{"compound": "Na3Sr2OsO6", "space_group": "No. 12", "method": "HSE06", "theoretical least direct gap [eV]": 2.99}
{"compound": "C2H6N4S", "space_group": "C2/c", "method": "HSE06", "theoretical least direct gap [eV]": 4.32, "theoretical band gap with spin-orbit coupling [eV]": 4.23}
{"compound": "C12H12ClN3O5", "space_group": "P-1", "method": "HSE06", "theoretical least direct gap [eV]": 2.83, "theoretical band gap with spin-orbit coupling [eV]": 2.80}
{"compound": "Sr2CoO2Cl2", "space_group": "I4/mmm", "method": "HSE06", "theoretical least direct gap [eV]": 4.22}